| crystal | space group | system | expt. | method | result |
|---|---|---|---|---|---|
| Sb2SrZn2 | P-3m1, No. 164 | - | - | DFT (PBE) | crystal density 5.50 g/cm³; ΔE vs. competing phases -28 meV per atom; cohesion energy 2.33 eV/atom; DOS(EF) 0.05 per eV per atom |
| Y2CuAgSb4 | I-42m | no spin | - | r2SCAN meta-GGA | crystal density 7.09 g/cm³; cohesion energy 3.74 eV/atom; DOS(EF) 0.265 per eV per atom |
| ErGePt | Pnma, No. 62 | - | - | DFT (PBE) | crystal density 12.49 g/cm³; ΔE vs. competing phases -139 meV per atom; DOS(EF) 0.41 per eV per atom |
| BaCaO5Sc2 | P4/mmm, No. 123 | - | - | DFT (PBE) | crystal density 4.46 g/cm³; ΔE vs. competing phases 53 meV per atom; cohesion energy 6.24 eV/atom |
| Cs2Sr2U2O9 | P-3m1 | - | - | r2SCAN meta-GGA | crystal density 6.71 g/cm³; ΔE vs. competing phases 70 meV per atom; cohesion energy 5.83 eV/atom |
| O3PRb | Cmc21, No. 36 | - | - | DFT (PBE) | crystal density 2.90 g/cm³; ΔE vs. competing phases 10 meV per atom; cohesion energy 4.97 eV/atom |
| cubic Br6Cs2LaNa | - | - | Br6Cs2LaNa (phase not stated): density = 3.9 g/cm³ (Ce-doped) | r2SCAN+rVV10 | crystal density 4.00 g/cm³; ΔE vs. competing phases 24 meV per atom; cohesion energy 3.69 eV/atom |
| LiAgMnBr4 | P2/m | - | - | r2SCAN+U+rVV10 | crystal density 4.71 g/cm³; ΔE vs. competing phases 13 meV per atom |
| alpha-O2Te | P41212, No. 92 | - | density = 5.99 g/cm³ (tetragonal, 298 K, X-ray density) | r2SCAN+D4 | crystal density 6.00 g/cm³; ΔE vs. competing phases -64 meV per atom |
| BiCl3 | Pca21, No. 29 | - | BiCl3 (Pna21): density = 4.75 g/cm³ (printed as specific gravity) | r2SCAN+D4 | crystal density 4.53 g/cm³ |
| AuBrMo2S4 | Pmm2, No. 25 | - | - | r2SCAN meta-GGA | crystal density 5.59 g/cm³; ΔE vs. competing phases 20 meV per atom; cohesion energy 4.23 eV/atom |
| AgCsI3 | I4/mmm, No. 139 | - | - | r2SCAN+rVV10 | crystal density 5.29 g/cm³; ΔE vs. competing phases 0 meV per atom; cohesion energy 2.52 eV/atom; DOS(EF) 0.21 per eV per atom |
| Mn2CrHf2N5 | C2/m | - | - | r2SCAN meta-GGA | crystal density 9.04 g/cm³; ΔE vs. competing phases 32 meV per atom; cohesion energy 5.87 eV/atom |
| B2Rh3Y | P6/mmm, No. 191 | - | - | r2SCAN meta-GGA | crystal density 8.87 g/cm³; ΔE vs. competing phases -1 meV per atom; cohesion energy 6.24 eV/atom; DOS(EF) 0.37 per eV per atom |
| Rb2Se3Ti | Cmcm, No. 63 | - | - | DFT (PBE) | crystal density 3.78 g/cm³; cohesion energy 3.70 eV/atom |
| K2Rb4Te3Xe3 | I4/mmm, No. 139 | - | - | r2SCAN meta-GGA | crystal density 3.89 g/cm³; ΔE vs. competing phases 77 meV per atom; cohesion energy 1.81 eV/atom |
| Br9Rb3Sb2 | P-3m1, No. 164 | - | - | r2SCAN meta-GGA | crystal density 3.89 g/cm³; ΔE vs. competing phases 14 meV per atom; cohesion energy 2.67 eV/atom |
| Au2Cd2Pd | I4/mmm, No. 139 | - | - | r2SCAN meta-GGA | crystal density 13.53 g/cm³; cohesion energy 2.88 eV/atom; DOS(EF) 0.31 per eV per atom |
| Ga5Ir4Li9 | P-3m1, No. 164 | - | - | r2SCAN meta-GGA | crystal density 8.13 g/cm³; cohesion energy 3.61 eV/atom; DOS(EF) 0.31 per eV per atom |
| LuNaTe2 | I41/amd, No. 141 | - | - | r2SCAN+rVV10 | crystal density 6.39 g/cm³; ΔE vs. competing phases 57 meV per atom; cohesion energy 4.12 eV/atom |
| AgInTe2 | P4/mmm, No. 123 | - | AgInTe2 (I-42d): cohesive energy = 2.68 eV per atom (mass spectrometry); AgInTe2 (chalcopyrite, I-42d): density = 6.12 g/cm³ (X-ray) | r2SCAN meta-GGA | crystal density 7.27 g/cm³; ΔE vs. competing phases 144 meV per atom; cohesion energy 2.68 eV/atom; DOS(EF) 0.45 per eV per atom |
| F2KLi | I-42d, No. 122 | - | - | r2SCAN meta-GGA | crystal density 2.53 g/cm³; ΔE vs. competing phases 53 meV per atom; cohesion energy 4.04 eV/atom |
| fluorite CdF2 | - | - | density = 6.3 g/cm³ (298 K), cohesive energy = 229.8 kcal/mol, or 3.322 eV per atom | r2SCAN meta-GGA | crystal density 6.39 g/cm³; ΔE vs. competing phases -675 meV per atom; cohesion energy 3.44 eV/atom |
| Ba3CoNaO8V | P3m1, No. 156 | - | - | r2SCAN meta-GGA | crystal density 5.05 g/cm³; ΔE vs. competing phases 3 meV per atom; cohesion energy 5.36 eV/atom |
| CuGaCl4 | P-42c | - | - | r2SCAN meta-GGA | crystal density 3.05 g/cm³; ΔE vs. competing phases -37 meV per atom; cohesion energy 3.10 eV/atom |
| cubic CdF3Rb | - | - | density = 4.971 g/cm³ (perovskite (cubic), 298 K, X-ray) | r2SCAN meta-GGA | crystal density 4.92 g/cm³; ΔE vs. competing phases -13 meV per atom; cohesion energy 3.60 eV/atom |
| Fe3MnN | P4/mmm, No. 123 | - | - | r2SCAN meta-GGA | crystal density 7.04 g/cm³; ΔE vs. competing phases 57 meV per atom; cohesion energy 4.58 eV/atom; DOS(EF) 0.51 per eV per atom |
| Ce4La3Th4 | I4/mmm, No. 139 | - | - | r2SCAN meta-GGA | crystal density 9.06 g/cm³; ΔE vs. competing phases 50 meV per atom; cohesion energy 4.63 eV/atom; DOS(EF) 1.77 per eV per atom |
| AlHgInTe4 | I-4, No. 82 | - | - | r2SCAN meta-GGA | crystal density 5.88 g/cm³; ΔE vs. competing phases -2 meV per atom; cohesion energy 2.67 eV/atom |
| CsLa2I5 | P4/mbm | - | - | r2SCAN+rVV10 | crystal density 5.26 g/cm³; ΔE vs. competing phases 44 meV per atom; cohesion energy 3.71 eV/atom |
| BaCuS3Sc | Cmcm, No. 63 | - | - | r2SCAN meta-GGA | crystal density 4.43 g/cm³; ΔE vs. competing phases -75 meV per atom; cohesion energy 5.03 eV/atom |
| KO2Pr | R-3m, No. 166 | - | - | r2SCAN meta-GGA | crystal density 4.86 g/cm³; ΔE vs. competing phases -118 meV per atom |